Simulation summary

compound & case & functional & remark & E_t − E_v (+3/+2), a-In2O3 [eV] & E_t − E_v (+2/0), a-In2O3 [eV] \\
\hline
an O vacancy with 2 N in place of 2 O beside it near the interface of amorphous HfO2 on amorphous In2O3 & 5.4 Å into the amorphous HfO2 from interface 1 & TASK & one site in one model; a nearby site is lower; a lower state of another sort isn't counted; includes a wider rearrangement of the stack; the same calculation in HSE06 missed its lab check & 1.95 & 2.02 \\